Calculated properties

## chlorine-on-oxygen substitutional defect in amorphous indium-gallium-zinc oxide (In:Ga:Zn molar ratio of 1:4:1), mean over sites, Fermi level at the conduction band minimum, against ½Cl$_{2}$ and ½O$_{2}$
HSE06 (relaxed in HSE06) results
remark: a learned potential made the glass; not checked against measurements; some of its traps are shallow in r2SCAN, and may ionise in a larger cell
formation energy (charge -1): 3.25 eV

## otherwise H-saturated Ge(001)(2×1), reaction CH3* + H* → CH4(g) (recombinative desorption) at facing atoms of two dimer rows (Ge-CH3 and Sn-H), 2.56 nm² supercell
HSE06-D3(BJ)//r²SCAN+rVV10 with a ωB97M-V cluster correction results
remark: r2SCAN+rVV10 missed its lab check on barriers
activation barrier: 2.69 eV

## N1 Zr1 (Fm$\bar{3}$m, cubic), bromine trapped by the zirconium vacancy, Br adjacent to 6 N and 4 Zr, including the cost of creating the vacancy, HBr as Br source with H$_{2}$ as by-product, elemental reservoir for the removed Zr
r²SCAN+rVV10 on rescaled r²SCAN geometries results
remark: not checked against measurements
solution energy (without zero-point energy): 7.30 eV
solution energy (with zero-point energy from r2SCAN): 7.31 eV

## gaseous SeMe, name: methylselenium
binary-encounter-Bethe (BEB) theory on G0W0 levels//ωB97X-D3(BJ) results
remark: not checked against measurements
total electron-impact ionization cross section at 70 eV: 7.80 Å²
total electron-impact ionization cross section at 100 eV: 7.27 Å²
total electron-impact ionization cross section at 200 eV: 5.43 Å²
total electron-impact ionization cross section at 500 eV: 3.04 Å²
total electron-impact ionization cross section at 1000 eV: 1.81 Å²

## the reaction SiH3N(CH3)2* → N(CH3)2* + SiH3* on Si-terminated NiSi2(111) precovered with 5.2 CH2CHCH2 per nm², 1.15 nm² cell
harmonic transition-state theory on RPBE//rev-vdW-DF2 results
remark: the surface itself rearranges; the layer has a lower arrangement that the search missed; the barrier may be too high, as the path starts above the reactants' lowest state; the search may have missed a lower arrangement of the layer; the path may rise further; only an estimate, as no saddle converged; may be too fast, as any rise to the separated fragments isn't counted; the reactant is unbound in this method, so this means little
log10 of the forward rate constant in s⁻¹ (200 °C): -27.8
log10 of the forward rate constant in s⁻¹ (300 °C): -21.2
log10 of the forward rate constant in s⁻¹ (400 °C): -16.5

## otherwise clean Si$_{0.5}$Ge$_{0.5}$(001)-(2×1) strained to the Si lattice constant (−2.0%), reaction NH* → N* + H* (decomposition of an adsorbed fragment; the group's H moves to a surface Ge atom that is bonded to its site) bridging neighbouring atoms of two dimers in one row (Si and Si), 2.36 nm² supercell
HSE06-D3(BJ)//r²SCAN+rVV10 results
remark: r2SCAN+rVV10 missed its lab check on barriers; one random arrangement of the alloy; the surface rearranged as it relaxed
activation barrier: 2.24 eV
reverse barrier: 1.51 eV

## uncovered (110) face of molybdenum, band of the C-H stretch of CH bonded to two C and Mo (one mode per cell) at the reacting site after the step RuCp2 → Ru(C5H5)* + C5H5*, 1.1 nm² surface cell
r²SCAN+rVV10 results
remark: the product may have lower forms
mean length of the stretching bonds: 1.082 Å
Cartesian force constant between the bond's two atoms (along the bond): 33.4 eV/Å²

## reaction Ir(C2H4)2(Cp)* + O* → Ir(C2H4)2* + cyclo[CH(O)CHCHCHCH]* on Ir(100)
r²SCAN+rVV10//rev-vdW-DF2 results
remark: this method puts whole depositions too far uphill; a bond is so stretched that an adsorbate may be little more than its pieces
reaction energy (each species adsorbed separately): -3.70 eV

## clean monoclinic HfO$_{2}$(001) slab, surface Hf atom (bonded to 6 O, and to Cl of the adsorbate; 1.2 Å below the adsorbate-free surface's top heavy atom) beside reacted SiCl4 (split into Cl3Si (on Hf and O) and Cl (on Hf)), at a coverage of 0.95/nm²
PBEsol ΔSCF on r²SCAN+rVV10 geometries results
remark: its lab check passed, but had no case like this; the surface is metastable, as it has a lower form; includes a rearrangement of the slab; other products may be lower; less sure for a transition metal in a compound
core-level Hf 4f7/2 binding-energy shift (relative to the substrate's own line): 0.39 eV

## added Pd atom in a-Pd$_{80}$Si$_{20}$, relaxation started from the biggest holes in the network, averaged over sites
PBEsol on r²SCAN geometries results
remark: not checked against measurements; a learned potential made the glass
solution energy (against bulk Pd): 0.37 eV

## CH3CH(CH3)NCHCH3 adsorbed on Al-terminated NiAl(100)
rev-vdW-DF2 results
remark: this method missed its lab check
adsorption energy (negative if bound): -2.43 eV
formation energy (against CH4(g), NH3(g) and H2(g)): 2.09 eV

## reactant complex of the gas-phase oxidative addition Ru(cod)(CO)2 + CH3OH → RuH(CH3O)(cod)(CO)2, singlet; cod: 1,5-cyclooctadiene
PBE0-D3(BJ)//ωB97X-D3(BJ) results
remark: not checked against measurements
enthalpy at 298 K relative to the separated reactants: -33.2 kJ/mol

## amorphous indium-zinc oxide (5:1 In:Zn), O atom (bonded to 4 In; 3.02 Å from the defect) at interstitial H (charge -1; as a hydroxyl; nearest metals Zn at 2.4 Å, In at 2.6 Å, In at 2.6 Å, In at 2.7 Å and In at 2.9 Å)
HSE06 on r²SCAN geometries results
remark: such values missed their lab check; a learned potential made the glass; metals trap two of the electrons, and in HSE06 such forms are almost never as stable as charge +1; includes a lasting rearrangement of the glass
quadrupole coupling C_Q of ¹⁷O: 2.77 MHz

## zinc-blende GaP, $\mathrm{Pd_{Ga}}$, charge 0, spin 3/2, about Td symmetry, nucleus: Ga with 4 P at 2.36 Å, 6.67 Å from the atom with the most spin, mean of 12 alike
DD-PBE0 on HSE06 geometries results
remark: the ground state is unsure
net spin on the atom (in its Voronoi cell): 0.000 electrons

## sapphire (Al$_{2}$O$_{3}$), $\mathrm{Cl_{O}}$–$\mathrm{O_{i}}$, charge 0, spin 1/2, about C1 symmetry, nucleus: Al with 7 O at 1.87 to 2.18 Å, 1.95 Å from the atom with the most spin
HSE06 results
remark: this charge is never the stable one; the isotropic part lacks core polarization
principal ²⁷Al hyperfine value (smallest in size): -29.4 MHz
principal ²⁷Al hyperfine value (middle in size): -30.0 MHz
principal ²⁷Al hyperfine value (largest in size): -32.2 MHz

## F_O defect in amorphous InGaZnO$_{4}$ with a low mass density of 5.24 g cm⁻³, parent site O, CN = 3: Ga (1.87 Å), In (2.11 Å), In (2.15 Å)
HSE06 (relaxed in HSE06) results
remark: a learned potential made the glass; not checked against measurements; one site in one model; one of its charges may have a lower form; it settled at another place or with other bonds
transition level below conduction band (+1/-1): -0.65 eV